Calculated properties

Within PBEsol, orthorhombic VCa2O4 (010) [Pbam] (slab thickness = 4.6 Å) is found to have an IP of 2.2 eV. Within HISS+SOC, a freestanding sheet of orthorhombic MoSSe [Pnnm] (3-layer) is found to have an IP of 5.8 eV. Within LDA, tetragonal PdKCsH2 (110) [I4mm] (slab thickness = 6.0 Å) is found to have an IP of 2.8 eV. Within HSE06, a freestanding sheet of orthorhombic Ge2STe [Pmc21] (2-layer) (remark: doubtful) is found to have an IP of 4.5 eV.